Simulation summary

monoclinic K₃ScNp₂Te₆ [C2/m, no. 12], Np-237 Mossbauer data / r2SCAN+rVV10 / Np Mössbauer isomer shift with respect to NpAl₂ 24 mm/s
AlNpF6 [Fm-3m], 237Np Mössbauer spectrum / r2SCAN / Np Mössbauer isomer shift with respect to NpAl₂ 39 mm/s
monoclinic Na₃LiNp₂S₆ [C2/m, no. 12], Np-237 Mossbauer data / r2SCAN / Np Mössbauer isomer shift with respect to NpAl₂ -4 mm/s
monoclinic NpIBr₆ [C2/m, no. 12], Np-237 Mossbauer data / r2SCAN+rVV10 / Np Mössbauer isomer shift with respect to NpAl₂ -18 mm/s
triclinic SrAg₂NpBr₈ [P-1, no. 2], Np-237 Mossbauer data / r2SCAN / Np Mössbauer isomer shift with respect to NpAl₂ -1 mm/s
monoclinic Rb₃LaNp₂Te₆ [C2/m, no. 12], Np-237 Mossbauer data / r2SCAN+rVV10 / Np Mössbauer isomer shift with respect to NpAl₂ 24 mm/s
orthorhombic Pb₂MgNpO₈ [Cmmm, no. 65], Np-237 Mossbauer data / r2SCAN / Np Mössbauer isomer shift with respect to NpAl₂ -61 mm/s
RbNpS2 [R-3m], 237Np Mössbauer spectrum / r2SCAN+rVV10 / Np Mössbauer isomer shift with respect to NpAl₂ 23 mm/s